First-principles data

r2SCAN+rVV10 run on barium ruthenium gold nitride (Ba2RuAuN) (P4/mmm, tetragonal) finished: real part of the relative permittivity at 633 nm = -3.0, imaginary part of the dielectric constant at a wavelength of 633 nm = 10
r2SCAN run on Sc5Co2Ag intermetallic (I4/mcm, tetragonal) finished: number of interstitial electrons per formula unit = 0.05
r2SCAN shifted to the HSE06 gap run on N2H9InP2O8 (Fdd2, orthorhombic) finished: long-wavelength index of refraction = 1.60, optical permittivity ε_opt = 2.55, optical constant n at 589 nm = 1.61, long-wavelength birefringence = 0.009, birefringence Δn at 589 nm = 0.009, V_d = 74
r2SCAN shifted to the HSE06 gap+SOC run on sodium lithium gold oxide (NaLi2AuO2) (Pnnm, orthorhombic) finished: long-wavelength index of refraction = 2.09, optical permittivity ε_opt = 4.36, optical constant n at 589 nm = 2.18, long-wavelength birefringence = 0.161, birefringence Δn at 589 nm = 0.237, V_d = 15